DFT results

1. Al6Pb5 intermetallic (R-3c): r2SCAN+rVV10 E_f 0.31 eV/atom
2. Sr2SSe (R-3m): PET-OMAD-S (machine-learned potential) E_f -2.14 eV/atom
3. FrLuTe2 (P63/mmc): r2SCAN+SOC E_f -1.53 eV/atom
4. Mg4CuSi (I422): PET-OMat-S (machine-learned potential) E_f -0.07 eV/atom